Within r2SCAN, La3Ni4Sm (Pmm2) is found to have a formation energy per atom of -0.28 eV atom⁻¹.
Within r²SCAN+U, strontium manganate(VI) (P21/c) is found to have a formation energy per atom of -2.02 eV atom⁻¹.
titanium monoxide (Pm-3m) was studied in r2SCAN, where its formation energy per atom equals -2.66 eV atom⁻¹. As measured, TiO (α) has a formation enthalpy of -519 kJ/mol (298 K).
TiNb3C4 (Cmmm) was studied in r2SCAN, where its formation energy per atom equals -0.74 eV atom⁻¹.
BaGeO4Sr (Pnma) was studied in r2SCAN, where its formation energy per atom equals -2.71 eV atom⁻¹.
Within r2SCAN, N3YZr2 (I4/mmm) is found to have a formation energy per atom of -1.92 eV atom⁻¹.
Within r2SCAN, Ge2Ir (Cmce) is found to have a formation energy per atom of -0.22 eV atom⁻¹.
Cs2Mg25Te26 (P-4m2) was studied in r²SCAN+rVV10, where its formation energy per atom equals -1.04 eV atom⁻¹.
MgN4Si2Zn (Pc) was studied in r²SCAN+rVV10, where its formation energy per atom equals -1.23 eV atom⁻¹.
CuSr (P63/mmc) was studied in r2SCAN, where its formation energy per atom equals -0.08 eV atom⁻¹.
Li2O6SnTe (R3) was studied in r²SCAN+rVV10, where its formation energy per atom equals -1.81 eV atom⁻¹.
Within r2SCAN, I4MgSn (Imma) is found to have a formation energy per atom of -0.87 eV atom⁻¹.
Within r²SCAN+rVV10, Ac2BaS4 (I-42d) is found to have a formation energy per atom of -2.56 eV atom⁻¹.
Within r2SCAN, Ga3Ir2La (Cmcm) is found to have a formation energy per atom of -0.75 eV atom⁻¹.
Within r2SCAN, LiN4Si6 (Cc) is found to have a formation energy per atom of -0.86 eV atom⁻¹.
Within r²SCAN+rVV10, CaMo3S4 (P-1) is found to have a formation energy per atom of -1.17 eV atom⁻¹.
AcAlO6SrTi (P4/nmm) was studied in HSE06, where its formation energy per atom equals -3.35 eV atom⁻¹.
Ba7Bi8Cl40Te (P2) was studied in HSEsol, where its formation energy per atom equals -1.59 eV atom⁻¹.
Within r2SCAN, Lu5Y6AgO18 (Cm) is found to have a formation energy per atom of -3.49 eV atom⁻¹.
Lu6O21Rh8 (C2/c) was studied in r2SCAN, where its formation energy per atom equals -2.11 eV atom⁻¹.
Within r2SCAN, CdCeN6Zr3 (Cmc21) is found to have a formation energy per atom of -1.44 eV atom⁻¹.
Within r²SCAN+rVV10, C3Y4 (I-43d) is found to have a formation energy per atom of -0.42 eV atom⁻¹.
As4Si2Zr3 (Pmmn) was studied in r2SCAN, where its formation energy per atom equals -0.88 eV atom⁻¹.
C3TiZr2 (C2/m) was studied in r2SCAN, where its formation energy per atom equals -0.93 eV atom⁻¹.